Simulation summary

MnCo5Ga2 in P4/mmm, (100) surface; r2SCAN meta-GGA; surface energy σ: 2.11 J m⁻²
Ni$_{7}$Ge$_{4}$ in Imm2, (031) facet, without spin polarization; r2SCAN meta-GGA; surface energy σ: 1.53 J m⁻²
CrAl$_{3}$ in I4/mmm, (111) facet; r2SCAN meta-GGA; surface energy σ: 1.52 J m⁻²
β-BiFeO$_{3}$ in Pnma, (010) facet; r2SCAN+U; surface energy σ: 0.90 J m⁻²
KTl$_{2}$ScF$_{6}$ in Fm$\bar{3}$m, (110) facet; r2SCAN meta-GGA (remark: perhaps lowered by a distortion); surface energy σ: 0.24 J m⁻²
Fe$_{13}$Co$_{3}$ in P4/mmm, (102) facet; r2SCAN meta-GGA; surface energy σ: 2.70 J m⁻²
LaNb$_{4}$O$_{6}$ in P4/mmm, (100) facet; r2SCAN meta-GGA; surface energy σ: 1.40 J m⁻²
Mg$_{2}$Ni$_{7}$ in C2/m, (11$\bar{1}$) facet; r2SCAN meta-GGA; surface energy σ: 1.91 J m⁻²